DFT results

MgZn4Se2Te3 (R3m) by r²SCAN -> reciprocal of the direction-averaged inverse hole effective mass 0.302 mₑ
CdHgZn3S3Te2 (Cm) by r²SCAN -> reciprocal of the direction-averaged inverse hole effective mass 0.427 mₑ, Cd₂Zn₃S₃Te₂–Hg₂Zn₃S₃Te₂ mixing energy (Cm endmembers as reference) 1.066 meV per atom
rhombohedral In₂GaAl₂N₅ (R3m) by LDA -> reciprocal of the direction-averaged inverse hole effective mass 0.402 mₑ
BeHgGeSe4 (I-4) by PBEsol -> reciprocal of the direction-averaged inverse hole effective mass 0.204 mₑ, Voigt–Reuss–Hill shear modulus 22.89 GPa, Young's modulus (Voigt–Reuss–Hill average) 58.37 GPa, C11 61.85 GPa, C12 28.66 GPa
rhombohedral Zn₂InGa₃O₈ (R3̄m) by LDA (remark: doubtful) -> reciprocal of the direction-averaged inverse hole effective mass 2.564 mₑ
rhombohedral Cd₂Mg₂S₃Se (R3m) by r2SCAN+D4 -> reciprocal of the direction-averaged inverse hole effective mass 0.514 mₑ
LaYMo2N6 (Amm2) by rVV10 -> reciprocal of the direction-averaged inverse hole effective mass 1.295 mₑ
monoclinic SiN₃Cl (P2₁/m) by PBEsol -> reciprocal of the direction-averaged inverse hole effective mass 1.339 mₑ, Voigt–Reuss–Hill shear modulus 3.49 GPa, Young's modulus (Voigt–Reuss–Hill average) 8.83 GPa, Poisson's ratio ν_H in the Hill approximation 0.264, longitudinal acoustic velocity (polycrystalline average) 2.431 km/s
orthorhombic MgCdHgS₃ (Imm2) by r²SCAN -> reciprocal of the direction-averaged inverse hole effective mass 0.414 mₑ
CsRb3Au2Bi2 (Pm) by r2SCAN+D3(BJ)-ATM (remark: doubtful) -> reciprocal of the direction-averaged inverse hole effective mass 1.522 mₑ
Zn2AsN3 (Cmc21) by LDA -> reciprocal of the direction-averaged inverse hole effective mass 0.918 mₑ
orthorhombic InGa₂AlSb₄ (Amm2) by r²SCAN -> reciprocal of the direction-averaged inverse hole effective mass 0.078 mₑ
tetragonal CdHgZn₂Se₄ (I4̄) by GAM -> reciprocal of the direction-averaged inverse hole effective mass 0.113 mₑ, frequency of the highest optical mode at Γ in the computed cell 175.9 cm-1, CdZnSe₂–HgZnSe₂ mixing energy (I4̄2d endmembers as reference) 0.254 meV per atom
rhombohedral AgZnSH (R3̄m) by PBEsol -> reciprocal of the direction-averaged inverse hole effective mass 0.502 mₑ, Voigt–Reuss–Hill shear modulus 8.43 GPa, Young's modulus (Voigt–Reuss–Hill average) 24.26 GPa, C11 84.39 GPa, C12 71.55 GPa
monoclinic MgSiP₂O₈ (C2/m) by r2SCAN+rVV10 -> reciprocal of the direction-averaged inverse hole effective mass 1.705 mₑ
CsK2LiCl4 (Cmmm) by r²SCAN (remark: doubtful) -> reciprocal of the direction-averaged inverse hole effective mass 1.778 mₑ
trigonal InAlWO₆ (P3̄1c) by LDA -> reciprocal of the direction-averaged inverse hole effective mass 1.730 mₑ
tetragonal Al₂BP₂As (I4̄m2) by LDA -> reciprocal of the direction-averaged inverse hole effective mass 0.293 mₑ
AsSI (P21/m) by r2SCAN+D3(BJ) -> reciprocal of the direction-averaged inverse hole effective mass 0.659 mₑ
tetragonal Rb₂ZrClI₄Br (I4mm) by r2SCAN+rVV10+SOC -> reciprocal of the direction-averaged inverse hole effective mass 0.823 mₑ
rhombohedral In₃AlS₆ (R3) by LDA -> reciprocal of the direction-averaged inverse hole effective mass 0.650 mₑ
Mg2AlNbO6 (Fm-3m) by r²SCAN (remark: doubtful) -> reciprocal of the direction-averaged inverse hole effective mass 1.380 mₑ
HgBe3S2Se2 (Pmm2) by r²SCAN (remark: doubtful) -> reciprocal of the direction-averaged inverse hole effective mass 0.681 mₑ
cubic perovskite CsMgCl₃ by r²SCAN (remark: doubtful) -> reciprocal of the direction-averaged inverse hole effective mass 1.330 mₑ